| Formula | Space group | System | Functional | Result | measured |
|---|---|---|---|---|---|
| RuSb₂Zr₅ | I4/mcm | Nᵢ defect | r²SCAN | binding energy of one added N atom 2.72 eV; volume that one added N atom takes up 11.1 Å³; change of the cell's net moment with one N atom added 0.00 μB | - |
| BSZr₂ MAX phase | - | - | r²SCAN+rVV10 | formation energy -1.41 eV per atom | - |
| BaMg5Cu2 | Immm | (121) surface | r²SCAN | surface energy 0.73 J/m² | - |
| 1T-GeS2 | P-3m1 | - | rev-vdW-DF2 | density 3.81 g/cm³; energy above competing phases 87 meV/atom | GeS2 (orthorhombic, Fdd2): density 3.01 g/cm³ |